| formula | space group | case | theory | remark | result | lab value |
|---|---|---|---|---|---|---|
| BAl3P4 | Amm2, orthorhombic | - | GW (G0W0@HSE06) | - | theoretical min. direct gap 2.108 eV | - |
| C18H10S4 | P-1, triclinic | - | evGW0@r2SCAN | - | theoretical min. direct gap 2.529 eV | - |
| 87R-silicon carbide | - | +1.5% axial strain along [1-100] at fixed cross-section | r2SCAN+D3(BJ) | - | theoretical min. direct gap 3.472 eV | unstrained SiC (3C, F-43m): smallest direct gap = 6.0 eV (298 K) |
| Ag2SnSSe2 | Cmc21, orthorhombic | - | r2SCAN0 | doubtful | theoretical min. direct gap 1.699 eV | - |
| Ruddlesden–Popper Sr3Ti2O7 | I4/mmm, tetragonal | - | vdW-DF-cx | - | theoretical min. direct gap 2.209 eV | - |
| ZnNbVO6 | Cm | -1% uniaxial strain along [100] | hybrid DFT (HSE06) | - | theoretical min. direct gap 4.058 eV; strain energy per atom 0.534 meV atom⁻¹; uniaxial stress σ (positive in tension) -1.222 GPa | - |
| CdTe (cadmium telluride) | Pnma, orthorhombic | in the HgTe lattice | HSE06+D3(BJ) | - | theoretical min. direct gap 1.762 eV | unstrained CdTe (F-43m): band gap = 1.5 eV (bulk) |
| Na2O (sodium oxide) | Fd-3m, cubic | -1% (111) biaxial strain | DFT (LDA) | - | theoretical min. direct gap 1.297 eV | - |
| InAl6P6Sb | R3m, rhombohedral | - | hybrid DFT (HSE06) | - | theoretical min. direct gap 1.306 eV | - |
| ordered Ta1.5Nb0.5O5 | Cm, monoclinic | +1.6% (001) biaxial strain, out-of-plane dimension fixed | DFT-PBEsol | - | theoretical min. direct gap 1.766 eV | - |
| MgHg2Be2Se5 | I-4m2, tetragonal | - | hybrid DFT (HSE06) | - | theoretical min. direct gap 1.705 eV | - |
| RbAgSiCl6 | P312, trigonal | at a pressure of 4 GPa | DD-r2SCANH | - | theoretical min. direct gap 5.962 eV; median of the energy distribution of optical transitions 13.15 eV | - |